DFT results

NH2/NH-terminated a-Si3N4 (4.3 NH2 nm⁻², 4.3 NH nm⁻²), etch step (*N)2(*NH)Si(NH2) + HF(g) → (*N)2SiF(NH2)···*NH2 (HF adding across the Si-N back bond (to *NH)), at the Si that starts bonded to N at 1.71, N at 1.71, N at 1.81 and N at 1.85 Å, 1.16 nm² cell / RPBE//r2SCAN+rVV10 (remark: r2SCAN+rVV10 missed its lab check on barriers; a lower path may exist; its edge-sharing tetrahedra may be unusually reactive; one patch of a glass that a learned potential made; one site of one small amorphous model; other bonds change too; the surface is metastable, as it has a lower form) / backward activation energy E_a,b: 3.62 eV
Si(100)-(2×1):F with one F on each dimer atom, etch step (*O)2(*SiF)SiF + F(g) → (*O)(*SiF)SiF2 + *O• (F• breaking the Si-O back bond, from the Si side; O inserted in two of its back bonds), periodic surface cell, 1.18 nm² in area / HSE06-D3(BJ)//r2SCAN+rVV10 with a ωB97M-V cluster correction (remark: r2SCAN+rVV10 missed its lab check on barriers; a barrierless path may exist; its electronic state is in doubt; other bonds change too; semilocal DFT tends to lower or remove radicals' barriers; the saddle covers only a later part of the step; the saddle covers only part of the step) / activation barrier in the reverse direction: 1.62 eV
N dangling bond (backed by two Si) near the interface of nitrided SiO2 on Si0.75Ge0.25(110) strained to Si, 0.3 Å into the amorphous SiO2 from interface 2, total charge +1, reaction: N-H → bare N + H in a nearby bond / HISS (remark: one path at one site in one model; the atom ends bonded to another, not bare; the bonds that change differ from those named; a carrier stays in the bands, so the reacting atoms have another charge; not checked against measurements) / energy of the transition state relative to the final state: 2.69 eV / energy difference between final and initial states, E_f − E_i: 0.80 eV
α-cristobalite SiO2(101) with single silanols (one OH per surface Si) at 4.9 per nm², reaction O-Hf(NEtMe)3* + N2H4 → O-Hf(NEtMe)2(NHNH2)* + HNEtMe (co-reactant's ligand exchange; following O-H* + Hf(NEtMe)4 → O-Hf(NEtMe)3* + HNEtMe; the grafted Hf is bonded to one O and one OH of the surface), slab model with a 1.63 nm² lateral cell / RPBE//r2SCAN+rVV10 (remark: r2SCAN+rVV10 missed its lab check on barriers; a barrierless path may exist; a higher saddle may lie on the way; a lower path may exist; other bonds change too) / energy barrier of the reverse surface reaction, from adsorbed products: 1.44 eV
an O vacancy near the interface of amorphous Al2O3 on amorphous InGaZnO4, 0.6 Å into the amorphous Al2O3 from interface 1, total charge 0, reaction: the O vacancy + H2 → 2 H on its cations / r2SCAN meta-GGA (remark: one path at one site in one model; may include a change elsewhere in the stack; its electrons have left the vacancy; not checked against measurements) / energy of the transition state relative to the final state: 0.92 eV
stepped silicon (001)-(2×1) surface, rebonded SB edge structure, all other surface sites capped by H, reaction Ge2H6(g) → GeH3* + GeH3* (dissociative adsorption; GeH3 goes to the Ge atom and GeH3 to the Si atom) at two neighbouring rebonded atoms at a step's foot (bare Si and bare Ge), slab model with a 4.73 nm² lateral cell / rev-vdW-DF2//r2SCAN+rVV10 (remark: r2SCAN+rVV10 missed its lab check on barriers; other bonds change too; the product isn't quite the equation's) / ΔE‡_rev: 1.03 eV
a regular O atom near the interface of amorphous SiO2 on amorphous InGaZnO4, 2.2 Å into the amorphous InGaZnO4 from interface 1, total charge +1, reaction: O-H → H on another O, sought towards the channel's middle / HISS (remark: one path at one site in one model; the products have a lower arrangement; not checked against measurements) / energy of the transition state relative to the final state: 0.51 eV / energy difference between final and initial states, E_f − E_i: 0.16 eV
regular Si-O bond near the interface of SiO2 on Si(001), 0.7 Å into the amorphous SiO2 from interface 1, total charge 0, reaction: among the atoms of Si-O + H2O, a step that breaks O-H and forms Si-O and O-H / RPBE (remark: one path at one site in one model; a more direct path may be much lower; not checked against measurements) / energy of the transition state relative to the final state: 0.43 eV
Mo(110) with 0.9 F per nm² on its terrace, etch step *MoF2 + *F → MoF3(g) (the Mo is an adatom, and takes F from the terrace), 1.12 nm² cell / rev-vdW-DF2//r2SCAN+rVV10 (remark: not checked against measurements; a structure isn't fully relaxed; its electronic state is in doubt) / transition-state energy relative to the adsorbed products: 0.03 eV
bare AlN(10-10), etch step *AlCl + HCl(g) → *AlCl-Cl + H (on 1 N) (HCl splitting its H-Cl bond; once the site has reacted with 1 HCl), 0.93 nm² cell / RPBE//r2SCAN+rVV10 (remark: not checked against measurements; a barrierless path may exist; a higher saddle may lie on the way; other bonds change too; the product isn't quite the equation's; the saddle covers only a later part of the step; the saddle covers only part of the step) / backward activation energy E_a,b: 0.06 eV
LaF3(0001) facet, ligand transfer F* + Sn(acac)2 → acac* + SnF(acac), which hands acac to a top La atom (originally bonded to 9 F), periodic surface cell, 1.33 nm² in area / HSE06-D3(BJ)//r2SCAN+rVV10 (remark: r2SCAN+rVV10 missed its lab check on barriers; a higher saddle may lie on the way; a lower path may exist; the saddle covers only a later part of the step; the saddle covers only part of the step) / transition-state energy relative to the adsorbed products: 0.31 eV
regular Al-O bond near the interface of amorphous Al2O3 on β-Ga2O3(-201), 1.7 Å into the amorphous Al2O3 from interface 1, total charge 0, reaction: among the atoms of Al-O + H2, a step that breaks Al-O and forms Al-H / HSE06 hybrid DFT (remark: one path at one site in one model; a more direct path may be much lower; an end point may not be fully relaxed; not checked against measurements) / energy of the transition state relative to the final state: 0.42 eV